First-principles data

Q: What does r²SCAN give for La2NiSb4 (P-4m2, No. 115)?
A: The volume is 28 Å³ per atom.

Q: What does HSE06 defect energies with mass action give for WS2 containing 10^20.55 Ta atoms/cm³, grown at 1100 °C and anion richness 0.3 (0 = anion-poor, 1 = anion-rich) (remark: in holes, at the solubility limit)?
A: The log10 of the doping limit per cm³ is 20.75.

Q: What does r²SCAN give for the La3Li2Rh7 (01-18) surface (R-3m, No. 166)?
A: The work function is 3.1 eV.

Task: estimate the VASP (PBEsol with hybrid band edges) result for 4H-SiC, doped with 10^18.1 cm⁻³ Al, grown at 1500 °C with anion share 1.
Answer: log10 of the holes per cm³ 15.95, log10 of the compensating charge per cm³ 13.32 and supersaturation -0.742 eV

Q: What does r²SCAN give for LiRu4Sb2Sc (P4/mmm, No. 123)?
A: The formation energy is -0.4 eV per atom.

Task: estimate the r²SCAN result for Ba25O32Ra7 (Pm-3m, No. 221) (remark: without LO-TO splitting).
Answer: highest zone-center phonon frequency 407 cm⁻¹

Q: What does r²SCAN+rVV10 give for ClCuP4Se3 (P2_1/c, No. 14)?
A: The volume is 24 Å³ per atom.

Q: What does r²SCAN give for Li2MgPb (F-43m)?
A: The density is 5.03 g/cm³, the cohesive energy is 2.26 eV/atom and the states at Fermi level is 0.084 per eV per atom.